wurtzite GaN (P6_3mc), Fe-H pair (Fe_Ga–H_i), charge +1, C3v symmetry, local vibrational mode: the highest of 3, mainly a stretch of N-H
functional: DFT (r2SCAN)
v = 0 → 1 transition wavenumber in this mode's one-dimensional anharmonic potential: 3284 cm-1
anharmonic first-overtone frequency: 6407 cm-1
anharmonic fundamental ν_01 after H → D isotopic substitution: 2424 cm-1
anharmonic H/D frequency ratio: 1.355
anharmonic frequency shift relative to the harmonic value: -4.6 %

β-Si3N4, H-O pair (H_i–O_i), charge +1, C1 symmetry, local vibrational mode: the highest of 2, mainly a stretch of O-H
functional: DFT (r2SCAN)
remark: the neighbours' giving way would lower it by roughly 1%
v = 0 → 1 transition wavenumber in this mode's one-dimensional anharmonic potential: 3284 cm-1
anharmonic first-overtone frequency: 6369 cm-1
anharmonic fundamental ν_01 after H → D isotopic substitution: 2430 cm-1
anharmonic H/D frequency ratio: 1.351
anharmonic frequency shift relative to the harmonic value: -5.5 %